Simulation summary

According to r2SCAN on HSE06 geometries, Y on Zr's site next to a vacancy of O in HfZrO4 (space group Pc) (polar orthorhombic phase, Hf and Zr in alternate (001) planes, charge 0, spin 1/2, on the O site with 1 Hf and 2 Zr at a mean 2.11 Å, about C1 symmetry, nucleus: O with 2 Zr at 2.06 to 2.28 Å and 2 Hf at 2.13 to 2.25 Å, 5.48 Å from the atom with the most spin) (remark: in a test radical the isotropic part was over 25% off the all-electron value) has an isotropic hyperfine interaction with the oxygen-17 nucleus of -10.2 MHz and an anisotropic ¹⁷O hyperfine coupling constant b (A∥ = a + 2b) of -1.79 MHz. According to PBEsol on HSE06 geometries, the Cu_i-Sn_Hf associate in monoclinic hafnium(IV) oxide (space group No. 14) (charge 0, spin 1/2, about C1 symmetry, nucleus: O with 2 Hf at 2.02 to 2.12 Å and 1 Sn at 2.17 Å, 2.17 Å from the atom with the most spin) (remark: this charge is never the stable one) has an isotropic hyperfine interaction with the oxygen-17 nucleus of -78.1 MHz, an anisotropic ¹⁷O hyperfine coupling constant b (A∥ = a + 2b) of -11.8 MHz, an eQV_zz/h at the ¹⁷O nucleus of -1.88 MHz and an integrated spin magnetization in the atom's Voronoi volume of 0.081 electrons. At the HSE06 level, Rh_Al in sapphire (aluminum(III) oxide) (charge -1, spin 1/2, about C1 symmetry, nucleus: O with 4 Al at 1.81 to 2.01 Å, 4.27 Å from the atom with the most spin) shows an isotropic hyperfine interaction with the oxygen-17 nucleus of -4.18 MHz, an anisotropic ¹⁷O hyperfine coupling constant b (A∥ = a + 2b) of -0.63 MHz, an integrated spin magnetization in the atom's Voronoi volume of 0.004 electrons and a spin-up minus spin-down p occupation in the atom's PAW sphere of 0.002 electrons. At the PBEsol on HSE06 geometries level, Cu_Mg in MgO (magnesium monoxide) (space group No. 225) (charge +1, spin 1, about Oh symmetry, nucleus: O with 1 Cu at 2.03 Å and 5 Mg at 2.11 to 2.21 Å, 2.03 Å from the atom with the most spin, mean of 6 alike) shows an isotropic hyperfine interaction with the oxygen-17 nucleus of -17.9 MHz, an anisotropic ¹⁷O hyperfine coupling constant b (A∥ = a + 2b) of -13.4 MHz, an eQV_zz/h at the ¹⁷O nucleus of -4.36 MHz and an integrated spin magnetization in the atom's Voronoi volume of 0.160 electrons. At the PBEsol on HSE06 geometries level, Nb on Zr's site in monoclinic ZrO2 (space group P21/c) (charge 0, spin 1/2, about C1 symmetry, nucleus: O with 1 Nb at 2.13 Å and 3 Zr at 2.16 to 2.27 Å, 2.13 Å from the atom with the most spin) shows an isotropic hyperfine interaction with the oxygen-17 nucleus of 1.79 MHz, an anisotropic ¹⁷O hyperfine coupling constant b (A∥ = a + 2b) of -2.82 MHz and an integrated spin magnetization in the atom's Voronoi volume of 0.028 electrons. At the DD-PBE0 on HSE06 geometries level, the Li_i-C_O associate in quartz (silicon(IV) oxide) (space group No. 154) (charge 0, spin 1/2, about C1 symmetry, nucleus: O with 2 Si at 1.61 to 1.62 Å, 2.81 Å from the atom with the most spin) shows an isotropic hyperfine interaction with the oxygen-17 nucleus of -10.3 MHz, an anisotropic ¹⁷O hyperfine coupling constant b (A∥ = a + 2b) of -3.43 MHz, an eQV_zz/h at the ¹⁷O nucleus of -5.33 MHz and an integrated spin magnetization in the atom's Voronoi volume of 0.020 electrons.